ZnHfO3 (space group R3c); PBEsol; harmonic average of the effective mass of holes over crystal directions 2.658 m_0
SnGe3Se4 (space group Pm), -0.75% biaxial strain in the (001) plane; rev-vdW-DF2; harmonic average of the effective mass of holes over crystal directions 0.370 m_0; energy relative to the unstrained structure 0.881 meV per atom; mean in-plane stress (negative in compression) -0.698 GPa
tetragonal barium titanium lead oxide Ba2TiPbO6 (space group P4/mmm, #123); r²SCAN; harmonic average of the effective mass of holes over crystal directions 1.327 m_0
monoclinic Br2CdCl2Zn (space group Cm, #8), +1% biaxial strain in the (100) plane; PBE+D3(BJ) (remark: doubtful); harmonic average of the effective mass of holes over crystal directions 1.166 m_0
rhombohedral As2B5P3 (space group R3m, #160); r²SCAN; harmonic average of the effective mass of holes over crystal directions 0.263 m_0
monoclinic ordered Mg0.25Hg0.75Se (space group Pm, #6), on the lattice of MgHg3S4; PBEsol (remark: doubtful: the gap is so narrow that the bands may be inverted); harmonic average of the effective mass of holes over crystal directions 0.146 m_0
trigonal potassium platinum carbide K2PtC2 (space group P-3m1, #164), +3% uniaxial strain along [11-20]; r²SCAN (remark: doubtful); harmonic average of the effective mass of holes over crystal directions 0.472 m_0
rhombohedral Mg2O6SiSn (space group R3, #146), +1.5% biaxial strain in the (0001) plane; PBE (remark: doubtful); harmonic average of the effective mass of holes over crystal directions 2.414 m_0
YSc2In3N6 (space group C2/m); PW91 (remark: doubtful); harmonic average of the effective mass of holes over crystal directions 0.667 m_0
8H-ZnS (space group P63mc), -0.8% biaxial strain in the (0001) plane; r²SCAN; harmonic average of the effective mass of holes over crystal directions 0.466 m_0; energy relative to the unstrained structure 1.314 meV per atom; mean in-plane stress (negative in compression) -1.265 GPa; vs experimental value: unstrained ZnS (phase not stated): hole mass 0.58 m_e
zirconium tin sulfide ZrSnS4, sheet, +1% uniaxial strain in its plane, at right angles to a shortest lattice vector; PBE (remark: doubtful: the gap is so narrow that the bands may be inverted); harmonic average of the effective mass of holes over crystal directions 0.345 m_0
trigonal magnesium mercury zinc sulfide MgHg3Zn2S6 (space group P3m1, #156); PBE; harmonic average of the effective mass of holes over crystal directions 0.209 m_0; G_VRH 19.29 GPa; isotropic Young's modulus in the Voigt–Reuss–Hill (VRH) scheme 51.88 GPa; elastic modulus C11 78.86 GPa; elastic modulus C12 44.08 GPa